Calculated properties

r²SCAN on r²SCAN+rVV10 geometries predicts that a free-standing (001) slab of polar orthorhombic (Pca21) ZrO₂ with 6 cation layers (polar axis along c, 1×2 supercell (53 Å²) with 2 OH⁻ adsorbed on the positive surface and 2 H⁺ on the negative surface, 1 Be substituting for Zr and 1 oxygen vacancy, dopants in the outermost cation layer of the positive polar surface) (remark: the same calculation in r2SCAN+rVV10 missed its lab check; includes a lasting rearrangement of the host; includes a rearrangement of a face with the dopants in the middle) has an E(Be at site) − E(Be at mid-film), negative if favorable of -0.542 eV per Be.

one-shot HSE06 on r²SCAN+rVV10 orbitals and geometries gives a suspended 6-cation-layer-thick TiO₂ membrane cut parallel to the (101) plane of anatase (I41/amd) ((2×1) surface supercell, unpassivated, 1 Be_Ti + 1 V_O per 39 Å², dopants in the top cation layer) (remark: the same calculation in r2SCAN+rVV10 missed its lab check) an E(Be at site) − E(Be at mid-film), negative if favorable of -0.851 eV per Be.